{"compound": "Au1 Ni1", "system": "film, in (001) orientation,, about 14 Å thick", "method": "HSE06", "electronic density of states near the Fermi level (within about 0.2 eV) [states/eV per atom]": 0.225, "spin polarisation of the electronic states near the Fermi level [%]": -4.15, "maximum spin magnetic moment on a single atom [μ_B]": 0.860}
{"compound": "Ni5CuAl4", "space_group": "P4/mmm", "system": "(110) surface, 8.1 Å film", "method": "LDA", "remark": "doubtful", "electronic density of states near the Fermi level (within about 0.2 eV) [states/eV per atom]": 0.533}
{"compound": "U2AsN2", "space_group": "P-3m1", "system": "(11-20) surface, 3.8 Å film", "method": "r2SCAN", "electronic density of states near the Fermi level (within about 0.2 eV) [states/eV per atom]": 0.932, "spin polarisation of the electronic states near the Fermi level [%]": 100, "maximum spin magnetic moment on a single atom [μ_B]": 1.266}
{"compound": "tetragonal La1 Pd1 Sb2", "space_group": "No. 129", "system": "(1 0 0) facet, 4.5 Å film", "method": "HISS+SOC", "remark": "doubtful", "electronic density of states near the Fermi level (within about 0.2 eV) [states/eV per atom]": 0.346}
{"compound": "monoclinic Ga2 La1 Sr1", "space_group": "No. 11", "system": "(0 1 0) facet, 6.5 Å film", "method": "PBEsol", "electronic density of states near the Fermi level (within about 0.2 eV) [states/eV per atom]": 0.965}
{"compound": "CoSn2", "space_group": "I4/mcm", "method": "GAM", "electronic density of states near the Fermi level (within about 0.2 eV) [states/eV per atom]": 0.516}
{"compound": "CoSe2", "space_group": "P-3m1", "system": "sheet, 2 layers", "method": "r2SCAN", "electronic density of states near the Fermi level (within about 0.2 eV) [states/eV per atom]": 0.615}
{"compound": "rhombohedral Ag1 Co2 Cu1", "space_group": "No. 160", "system": "(112̄0) facet, 5.2 Å film", "method": "PBEsol", "electronic density of states near the Fermi level (within about 0.2 eV) [states/eV per atom]": 0.806, "spin polarisation of the electronic states near the Fermi level [%]": -53.49, "maximum spin magnetic moment on a single atom [μ_B]": 1.854}
{"compound": "tetragonal Cr5 W4", "space_group": "No. 139", "method": "PBEsol", "electronic density of states near the Fermi level (within about 0.2 eV) [states/eV per atom]": 0.616, "Hill-averaged shear modulus GH [GPa]": 139.0, "Young's modulus (Voigt–Reuss–Hill average) [GPa]": 359.9, "C11 [GPa]": 503.8, "C12 [GPa]": 180.8, "C13 [GPa]": 187.0}
{"compound": "rhombohedral C1 Mn2 Zn1", "space_group": "No. 160", "method": "PBEsol", "electronic density of states near the Fermi level (within about 0.2 eV) [states/eV per atom]": 0.636, "mean Fermi velocity ⟨vF⟩ [10⁵ m/s]": 2.392, "spin polarisation of the electronic states near the Fermi level [%]": 8.32, "Hill-averaged shear modulus GH [GPa]": 87.79, "Young's modulus (Voigt–Reuss–Hill average) [GPa]": 223.0, "C11 [GPa]": 271.3}
{"compound": "orthorhombic Ni3 Y2", "space_group": "No. 64", "system": "(1 1 0) facet, 8.8 Å film", "method": "MS1", "electronic density of states near the Fermi level (within about 0.2 eV) [states/eV per atom]": 0.793}
{"compound": "C4 V1 W1 Zr2", "system": "film, in (112̄0) orientation,, about 8 Å thick, with Ta for the outermost Zr", "method": "HSE06", "remark": "doubtful: the cells may differ in a second way, such as a distortion that only some of them made, so their differences needn't come from the stated change", "electronic density of states near the Fermi level (within about 0.2 eV) [states/eV per atom]": 0.214}
{"compound": "tetragonal Au3 Hf2", "space_group": "No. 139", "system": "(1 1 0) facet, 4.9 Å film", "method": "HISS", "electronic density of states near the Fermi level (within about 0.2 eV) [states/eV per atom]": 0.531}
{"compound": "InGa4Al", "space_group": "C2/m", "system": "(010) surface, 9.6 Å film", "method": "r2SCAN", "remark": "doubtful", "electronic density of states near the Fermi level (within about 0.2 eV) [states/eV per atom]": 0.300}
{"compound": "Mg6AuZn", "space_group": "I4/mmm", "system": "(100) surface, 6.8 Å film", "method": "HSE06", "electronic density of states near the Fermi level (within about 0.2 eV) [states/eV per atom]": 0.319}
{"compound": "hexagonal Co3 Si1 U2", "space_group": "No. 194", "system": "(101̄0) facet, 8.7 Å film", "method": "PBEsol", "electronic density of states near the Fermi level (within about 0.2 eV) [states/eV per atom]": 1.610, "spin polarisation of the electronic states near the Fermi level [%]": 16.46, "maximum spin magnetic moment on a single atom [μ_B]": 1.261}